With r2SCAN, we obtain for the 193Ir Mössbauer spectrum of Y3Mg3Ir2Ag in P-62m an Ir Mössbauer isomer shift with respect to iridium metal of 2.02 mm/s. With r2SCAN, we obtain for the 193Ir Mössbauer spectrum of LaIrPd2Al4 in R-3m an Ir Mössbauer isomer shift with respect to iridium metal of 0.16 mm/s.